We ran r²SCAN with semicore states on an O atom (bonded to 1 In, 1 Ga and 2 Zn at 1.90 to 2.42 Å) in amorphous In-Ga-Zn-O (In:Ga:Zn = 2:1:2) (melt-quench model no. 7, without defects) (remark: such values missed their lab check; a learned potential made the glass) and found that its quadrupole coupling C_Q of ¹⁷O is -1.78 MHz. When an O atom (bonded to 3 Ga; 3.37 Å from the defect) at an O vacancy (charge +2; the missing O was bonded to 2 Ga and 1 Zn; nearest metals Ga at 3.0 Å, Zn at 3.0 Å, Ga at 3.0 Å, Ga at 3.0 Å and Ga at 3.7 Å) in amorphous Ga-Zn oxide (Ga:Zn = 1:1) is calculated with LAK on r²SCAN geometries (remark: such values missed their lab check; a learned potential made the glass; includes a lasting rearrangement of the glass), the quadrupole coupling C_Q of ¹⁷O is 5.20 MHz. We ran HSE06 on r²SCAN geometries on an O atom (bonded to 2 In and 2 Zn; 3.44 Å from the defect) at interstitial H (charge -1; as a hydroxyl; nearest metals In at 2.5 Å, In at 2.6 Å, In at 2.8 Å, In at 2.9 Å and In at 3.3 Å) in amorphous In-Zn mixed oxide with a molar In-to-Zn ratio of 1:2 (remark: such values missed their lab check; a learned potential made the glass; metals trap two of the electrons, and in HSE06 such forms are almost never as stable as charge +1; includes a lasting rearrangement of the glass) and found that its quadrupole coupling C_Q of ¹⁷O is 2.98 MHz. When an O atom (bonded to 2 In and 1 Ga at 1.84 to 2.17 Å) in amorphous In-Ga-Zn-O (In:Ga:Zn = 2:1:3) (melt-quench model no. 6, without defects) is calculated with LAK on r²SCAN geometries (remark: such values missed their lab check; a learned potential made the glass), the quadrupole coupling C_Q of ¹⁷O is 4.16 MHz. When an O atom (bonded to 2 In and 2 Zn; 3.79 Å from the defect) at an O vacancy (charge 0; the missing O was bonded to 1 In and 3 Zn; nearest metals Zn at 1.5 Å, Zn at 2.0 Å, Zn at 2.4 Å, In at 2.5 Å and Zn at 3.1 Å) in amorphous In-Zn oxide (In:Zn = 1:5) is calculated with HSE06 on r²SCAN geometries (remark: such values missed their lab check; a learned potential made the glass), the quadrupole coupling C_Q of ¹⁷O is 2.08 MHz. We ran r²SCAN with semicore states on an O atom (bonded to 3 In at 2.10 to 2.22 Å) in amorphous In-Ga-Zn oxide (In:Ga:Zn = 3:2:1) (defect-free, quenched sample 8) (remark: such values missed their lab check; a learned potential made the glass) and found that its quadrupole coupling C_Q of ¹⁷O is -4.69 MHz. We ran r²SCAN with semicore states on an O atom (bonded to 3 In at 2.04 to 2.09 Å) in In2O3 in the amorphous phase (melt-quench model no. 5, without defects) (remark: such values missed their lab check; a learned potential made the glass) and found that its quadrupole coupling C_Q of ¹⁷O is 4.91 MHz. When an O atom (bonded to 3 Ga; 3.89 Å from the defect) at interstitial H (charge -1; as a hydroxyl; nearest metals Zn at 2.5 Å, Ga at 2.5 Å, Ga at 2.5 Å, Ga at 2.6 Å and Ga at 2.8 Å) in amorphous Ga-Zn mixed oxide with a molar Ga-to-Zn ratio of 5:1 is calculated with r²SCAN (remark: such values missed their lab check; a learned potential made the glass; metals trap two of the electrons; includes a lasting rearrangement of the glass), the quadrupole coupling C_Q of ¹⁷O is 5.93 MHz and the field-gradient asymmetry η is 0.31. We ran LAK on r²SCAN geometries on an O atom (bonded to 3 In and 1 Ga at 2.11 to 2.26 Å) in amorphous In-Ga-Zn-O (In:Ga:Zn = 2:3:1) (melt-quench model no. 6, without defects) (remark: such values missed their lab check; a learned potential made the glass) and found that its quadrupole coupling C_Q of ¹⁷O is 2.69 MHz. We ran HSE06 on r²SCAN geometries on an O atom (bonded to 1 In and 3 Zn; to 1 In and 2 Zn without the defect; 2.71 Å from the defect) at interstitial H (charge -1; as a hydroxyl; nearest metals Zn at 2.3 Å, Zn at 2.4 Å, Zn at 2.5 Å, In at 2.5 Å and Zn at 2.8 Å) in amorphous In-Ga-Zn-O (In:Ga:Zn = 5:1:6) (remark: such values missed their lab check; a learned potential made the glass; it may ionize in a larger cell; metals trap two of the electrons, and in HSE06 such forms are almost never as stable as charge +1) and found that its quadrupole coupling C_Q of ¹⁷O is -2.59 MHz. When an O atom (bonded to 2 Ga and 1 Zn; 3.58 Å from the defect) at an O vacancy (charge +2; the missing O was bonded to 2 Ga and 1 Zn; nearest metals Zn at 2.6 Å, Zn at 3.0 Å, Ga at 3.1 Å, Ga at 3.2 Å and Ga at 3.6 Å) in amorphous Ga-Zn mixed oxide with a molar Ga-to-Zn ratio of 2:1 is calculated with HSE06 on r²SCAN geometries (remark: such values missed their lab check; a learned potential made the glass), the quadrupole coupling C_Q of ¹⁷O is 5.94 MHz. We ran LAK on r²SCAN geometries on an O atom (bonded to 1 Ga and 2 Zn at 1.85 to 1.97 Å) (the higher in coupling of 2 such) in amorphous In-Ga-Zn-O (In:Ga:Zn = 1:3:6) (melt-quench model no. 6, without defects) (remark: such values missed their lab check; a learned potential made the glass) and found that its quadrupole coupling C_Q of ¹⁷O is 4.10 MHz. When an O atom (bonded to 4 In; 2.73 Å from the defect) at an O vacancy holding one H (charge -1; as H on metal; the missing O was bonded to 3 In and 1 Zn; nearest metals In at 1.6 Å, In at 2.0 Å, Zn at 2.1 Å, In at 2.7 Å and In at 3.4 Å) in amorphous In-Ga-Zn-O (In:Ga:Zn = 5:1:3) is calculated with HSE06 on r²SCAN geometries (remark: such values missed their lab check; a learned potential made the glass; it may ionize in a larger cell; metals trap two of the electrons, and in HSE06 such forms are almost never as stable as charge +1), the quadrupole coupling C_Q of ¹⁷O is 1.34 MHz. When an O atom (bonded to 2 Ga and 2 Zn; 2.82 Å from the defect) at an O vacancy (charge 0; the missing O was bonded to 2 Ga and 1 Zn; nearest metals Ga at 1.5 Å, Ga at 1.6 Å, Zn at 2.2 Å, Zn at 3.6 Å and Zn at 3.6 Å) in amorphous In-Ga-Zn-O (In:Ga:Zn = 1:4:1) is calculated with r²SCAN (remark: such values missed their lab check; a learned potential made the glass), the quadrupole coupling C_Q of ¹⁷O is 3.12 MHz and the field-gradient asymmetry η is 0.57. We ran LAK on r²SCAN geometries on an O atom (bonded to 1 In and 2 Ga; 3.08 Å from the defect) at an O vacancy (charge 0; the missing O was bonded to 2 In and 2 Ga; nearest metals Ga at 1.3 Å, In at 1.9 Å, In at 2.2 Å, Ga at 2.6 Å and Ga at 3.6 Å) in amorphous In-Ga mixed oxide with a molar In-to-Ga ratio of 1:1 (remark: such values missed their lab check; a learned potential made the glass) and found that its quadrupole coupling C_Q of ¹⁷O is 5.85 MHz. We ran HSE06 on r²SCAN geometries on an O atom (bonded to 2 In and 1 Ga; 3.04 Å from the defect) at an O vacancy with one H 3.9 Å away (charge -1; as H on metal; the missing O was bonded to 2 In and 1 Ga; the metals nearest to the vacant site are In at 1.6 Å, In at 2.0 Å, In at 2.9 Å, In at 3.5 Å and Ga at 3.5 Å) in amorphous InGaZnO4 with a low mass density of 5.24 g cm⁻³ (remark: such values missed their lab check; a learned potential made the glass; metals trap two of the electrons, and in HSE06 such forms are almost never as stable as charge +1) and found that its quadrupole coupling C_Q of ¹⁷O is 3.78 MHz. We ran LAK on r²SCAN geometries on an O atom (bonded to 3 Ga at 1.78 to 1.94 Å) in amorphous In-Ga mixed oxide with a molar In-to-Ga ratio of 1:2 (melt-quench model no. 3, without defects) (remark: such values missed their lab check; a learned potential made the glass) and found that its quadrupole coupling C_Q of ¹⁷O is 4.78 MHz. When an O atom (bonded to 1 In and 2 Ga at 1.80 to 2.16 Å) in amorphous In-Ga mixed oxide with a molar In-to-Ga ratio of 2:1 (melt-quench model no. 5, without defects) is calculated with r²SCAN with semicore states (remark: such values missed their lab check; a learned potential made the glass), the quadrupole coupling C_Q of ¹⁷O is 5.27 MHz. We ran r²SCAN with semicore states on an O atom (bonded to 4 Zn at 1.91 to 2.02 Å) in amorphous In-Zn mixed oxide with a molar In-to-Zn ratio of 1:3 (melt-quench model no. 5, without defects) (remark: such values missed their lab check; a learned potential made the glass) and found that its quadrupole coupling C_Q of ¹⁷O is -1.76 MHz. We ran r²SCAN on an O atom (bonded to 3 In and 1 Ga; to 2 In and 1 Ga without the defect; 2.64 Å from the defect) at interstitial H (charge -1; as H on metal; nearest metals In at 1.9 Å, In at 2.0 Å, Zn at 2.7 Å, Ga at 2.9 Å and In at 3.4 Å) in amorphous In-Ga-Zn-O (In:Ga:Zn = 3:1:1) (remark: such values missed their lab check; a learned potential made the glass; usually not the lowest form at this charge) and found that its quadrupole coupling C_Q of ¹⁷O is -3.30 MHz and its field-gradient asymmetry η is 0.44. We ran LAK on r²SCAN geometries on an O atom (bonded to 2 Ga and 1 Zn; 3.61 Å from the defect) at an O vacancy (charge 0; the missing O was bonded to 1 Ga and 3 Zn; nearest metals Ga at 1.4 Å, Zn at 2.0 Å, Zn at 2.4 Å, Zn at 2.5 Å and Ga at 3.4 Å) in amorphous Ga-Zn oxide (Ga:Zn = 1:2) (remark: such values missed their lab check; a learned potential made the glass; includes a lasting rearrangement of the glass) and found that its quadrupole coupling C_Q of ¹⁷O is 5.57 MHz. We ran HSE06 on r²SCAN geometries on an O atom (bonded to 4 Zn; to 3 Zn without the defect; 2.79 Å from the defect) at interstitial H (charge -1; as H on metal; nearest metals Zn at 1.6 Å, Zn at 1.7 Å, Ga at 3.3 Å, Zn at 3.4 Å and Zn at 3.5 Å) in amorphous Ga-Zn oxide (Ga:Zn = 1:5) (remark: such values missed their lab check; a learned potential made the glass; usually not the lowest form at this charge; includes a lasting rearrangement of the glass) and found that its quadrupole coupling C_Q of ¹⁷O is 1.39 MHz. We ran LAK on r²SCAN geometries on an O atom (bonded to 3 Ga; 2.70 Å from the defect) at an O vacancy with one H 3.2 Å away (charge -1; as H on metal; the missing O was bonded to 3 Ga; the metals nearest to the vacant site are Ga at 1.6 Å, In at 1.8 Å, Ga at 2.1 Å, Ga at 3.1 Å and Ga at 3.4 Å) in amorphous In-Ga mixed oxide with a molar In-to-Ga ratio of 1:5 (remark: such values missed their lab check; a learned potential made the glass; metals trap two of the electrons, and in HSE06 such forms are almost never as stable as charge +1) and found that its quadrupole coupling C_Q of ¹⁷O is 4.34 MHz. When an O atom (bonded to 1 In, 1 Ga and 1 Zn; 3.02 Å from the defect) at interstitial H (charge -1; as H on metal; nearest metals Zn at 1.6 Å, In at 2.0 Å, Zn at 2.7 Å, Zn at 2.8 Å and Zn at 3.1 Å) in amorphous In-Ga-Zn-O (In:Ga:Zn = 4:2:3) is calculated with LAK on r²SCAN geometries (remark: such values missed their lab check; a learned potential made the glass; usually not the lowest form at this charge; includes a lasting rearrangement of the glass), the quadrupole coupling C_Q of ¹⁷O is 4.89 MHz. When an O atom (bonded to 3 Ga at 1.85 to 2.21 Å) in amorphous Ga2O3 (defect-free, quenched sample 5) is calculated with r²SCAN with semicore states (remark: such values missed their lab check; a learned potential made the glass), the quadrupole coupling C_Q of ¹⁷O is 6.82 MHz. We ran HSE06 on r²SCAN geometries on an O atom (bonded to 3 In and 1 Zn; to 2 In and 1 Zn without the defect; 3.45 Å from the defect) at an O vacancy (charge +2; the missing O was bonded to 4 In; nearest metals In at 2.4 Å, In at 2.4 Å, In at 2.6 Å, In at 2.7 Å and In at 3.6 Å) in amorphous In-Zn oxide (In:Zn = 5:1) (remark: such values missed their lab check; a learned potential made the glass) and found that its quadrupole coupling C_Q of ¹⁷O is 5.41 MHz. When an O atom (bonded to 3 In; to 4 In without the defect; 2.81 Å from the defect) at an O vacancy holding one H (charge -1; as H on metal; the missing O was bonded to 4 In; nearest metals In at 2.0 Å, In at 2.3 Å, In at 2.3 Å, In at 2.3 Å and In at 3.6 Å) in amorphous In-Ga mixed oxide with a molar In-to-Ga ratio of 3:1 is calculated with HSE06 on r²SCAN geometries (remark: such values missed their lab check; a learned potential made the glass; it may ionize in a larger cell; metals trap two of the electrons, and in HSE06 such forms are almost never as stable as charge +1), the quadrupole coupling C_Q of ¹⁷O is 3.22 MHz. When an O atom (bonded to 2 In, 1 Ga and 1 Zn; 2.89 Å from the defect) at an O vacancy (charge +2; the missing O was bonded to 1 In, 2 Ga and 1 Zn; nearest metals In at 2.2 Å, Ga at 2.3 Å, Ga at 2.3 Å, Zn at 2.4 Å and Ga at 3.2 Å) in amorphous In-Ga-Zn oxide (In:Ga:Zn = 1:2:1) is calculated with LAK on r²SCAN geometries (remark: such values missed their lab check; a learned potential made the glass; includes a lasting rearrangement of the glass), the quadrupole coupling C_Q of ¹⁷O is 3.16 MHz. When an O atom (bonded to 1 In, 1 Ga and 1 Zn; 2.98 Å from the defect) at interstitial H (charge -1; as a hydroxyl; nearest metals Ga at 2.3 Å, Ga at 2.4 Å, In at 2.8 Å, In at 2.8 Å and Zn at 2.9 Å) in amorphous In-Ga-Zn-O (In:Ga:Zn = 1:1:2) is calculated with r²SCAN (remark: such values missed their lab check; a learned potential made the glass; it may ionize in a larger cell; metals trap two of the electrons, and in HSE06 such forms are almost never as stable as charge +1; includes a lasting rearrangement of the glass; the sign means little, as η is near 1), the quadrupole coupling C_Q of ¹⁷O is 4.53 MHz and the field-gradient asymmetry η is 0.96. When an O atom (bonded to 1 In, 1 Ga and 1 Zn; 3.71 Å from the defect) at an O vacancy (charge 0; the missing O was bonded to 1 In, 2 Ga and 1 Zn; nearest metals In at 1.6 Å, Ga at 2.0 Å, Zn at 2.1 Å, Ga at 2.2 Å and Zn at 3.6 Å) in amorphous In-Ga-Zn-O (In:Ga:Zn = 1:3:2) is calculated with LAK on r²SCAN geometries (remark: such values missed their lab check; a learned potential made the glass), the quadrupole coupling C_Q of ¹⁷O is 3.76 MHz. We ran LAK on r²SCAN geometries on an O atom (of a hydroxyl; neighbours Zn at 2.06 Å (which has 4 O), In at 2.28 Å (6 O), In at 2.32 Å (5 O); H at 0.969 Å; 0.97 Å from the defect) at interstitial H (charge -1; as a hydroxyl; nearest metals Zn at 2.4 Å, In at 2.6 Å, In at 2.7 Å, In at 3.0 Å and In at 3.3 Å) in amorphous In-Ga-Zn-O (In:Ga:Zn = 4:1:1) (remark: such values missed their lab check; a learned potential made the glass; metals trap two of the electrons, and in HSE06 such forms are almost never as stable as charge +1; includes a lasting rearrangement of the glass) and found that its quadrupole coupling C_Q of ¹⁷O is -6.09 MHz and its field-gradient asymmetry η is 0.76.